Crystal & Space group & Case & Method & Remark & Calculated electronic band gap [eV] & measured \\
\hline
Ta$_{2}$NbN$_{3}$ & Imm2 & under uniaxial strain of +2.4% in the [001] direction & PBEsol & - & 0.00 & - \\
ordered Ta$_{1.5}$Nb$_{0.5}$O$_{5}$ & Pm & pressure: 15 GPa & PBEsol & - & 2.12 & - \\
α-cristobalite-like CO2 & P41212 & - & r2SCAN+D4 & - & 7.36 & - \\
YAlN$_{2}$ & R-3m & - & rev-vdW-DF2 & - & 0.67 & - \\
Mo$_{2}$V$_{2}$S$_{7}$Se & Pm & under uniaxial strain of -1% in the [001] direction & r2SCAN+rVV10 & - & 0.00 & - \\
TiNbNi$_{2}$Si$_{4}$ & P2/m & - & PBE & - & 0.00 & - \\
rutile titanium dioxide & P4$_{2}$/mnm & pressure: 4.5 GPa & PBEsol+U & - & 2.32 & TiO2 (rutile, P42/mnm) at ambient pressure: band gap 3.05 eV (approximate) \\
Au$_{2}$Cu$_{2}$In$_{3}$Sn & Pmm2 & +0.5% (001) biaxial strain & r2SCAN & - & 0.00 & - \\
ordered SnS$_{0.5}$Se$_{0.5}$ & Amm2 & -3% (001) biaxial strain & TASK & doubtful: so small a gap may close between the k-points & 0.08 & - \\
TiSn$_{2}$S$_{6}$ & - & 2D sheet, both in-plane lattice constants changed by -0.75% & PBEsol & - & 0.51 & - \\
Sr3CdFe2O6 & C2/m & - & PBEsol & - & 0.00 & - \\
ordered GeS$_{0.75}$Te$_{0.25}$ & R-3m & - & HSE06 & - & 0.35 & - \\
lithium niobate & P2$_{1}$/c & +3% [010] uniaxial strain, lateral dimensions fixed & PBEsol & - & 3.34 & unstrained LiNbO3 (R3c): band gap 4.0 eV (approximate) \\
WMoSi & P3m1 & - & PBEsol & - & 0.00 & - \\
Hf$_{2}$Si$_{3}$CGe$_{4}$ & R3m & - & PBE & - & 0.00 & - \\
zinc silicon nitride & R3m & +1% (0001) biaxial strain & PBE & - & 0.50 & - \\